{"formula": "zinc-blende SiGe", "sg": "F-43m", "case": "+1.5% uniaxial strain along [110]", "xc": "hybrid DFT (HSE06)", "cell volume per atom [Å3/atom]": 21.6}
{"formula": "SnC (tin carbide)", "sg": "Imm2", "case": "lattice fixed to that of GeC", "xc": "PET-MAD-S 1.6 (machine-learned potential)", "lowest optical phonon frequency at Γ (imaginary shown as negative) [cm-1]": 104.0}
{"formula": "BaAuGa3", "sg": "I4mm", "xc": "r2SCAN-L", "electronic density of states near the Fermi level (within about 0.2 eV) [states/eV per atom]": 0.423}
{"formula": "ordered Cd0.5Zn0.5Se0.5Te0.5", "sg": "I2_12_12_1", "case": "under an applied pressure of 6 GPa", "xc": "DFT (r2SCAN)", "lowest optical phonon frequency at Γ (imaginary shown as negative) [cm-1]": 31.77}
{"formula": "SrOBr", "sg": "C2/m", "xc": "HSE06+D3", "calculated bandgap energy [eV]": 5.05}
{"formula": "MgZrMn4", "sg": "F-43m", "xc": "hybrid DFT (HSE06)", "remark": "without LO-TO splitting", "maximum zone-center phonon frequency (no LO-TO splitting) [cm-1]": 327}
{"formula": "Mn5Al3", "sg": "Im-3m", "xc": "hybrid DFT (HSE06)", "stiffness matrix element C44 [GPa]": 102.0, "largest atomic spin magnetic moment [μ_B]": 4.222, "ν_H": 0.265}
{"formula": "LuMoO4Cl", "sg": "P-1", "case": "(001) plane strained biaxially by +1%", "xc": "DFT (r2SCAN)", "remark": "without LO-TO splitting", "maximum zone-center phonon frequency (no LO-TO splitting) [cm-1]": 961}
{"formula": "Rb3TlCl4", "sg": "I4/mmm", "xc": "DFT (r2SCAN)", "lattice constant a [Å]": 6.563, "cell length c [Å]": 13.12, "ρ [g/cm3]": 3.540, "average nearest-neighbor distance ⟨d_NN⟩ [Å]": 3.264, "minimum first-shell coordination distance d_min of Tl [Å]": 3.234, "distance from thallium to the furthest atom in its first coordination sphere [Å]": 3.281}
{"formula": "SiP (silicon phosphide)", "sg": "Cm", "xc": "r2SCAN+rVV10", "lattice constant a [Å]": 6.087, "unit-cell parameter b [Å]": 3.515, "cell length c [Å]": 7.952, "ρ [g/cm3]": 2.385, "average nearest-neighbor distance ⟨d_NN⟩ [Å]": 2.262, "mean bond length at the Si site for 3-fold coordination [Å]": 2.262, "measured": "SiP (Cmc21): density = 2.4 g/cm³ (powder)"}
{"formula": "FePd2Cu", "sg": "P4/mmm", "case": "+0.75% uniaxial deformation along [001]", "xc": "MACE-MPA-0 (machine-learned potential)", "cell volume per atom [Å3/atom]": 13.9}
{"formula": "TiO", "sg": "P-62m", "case": "+1.5% biaxial strain in the (0001) plane", "xc": "WC", "electronic density of states near the Fermi level (within about 0.2 eV) [states/eV per atom]": 0.159}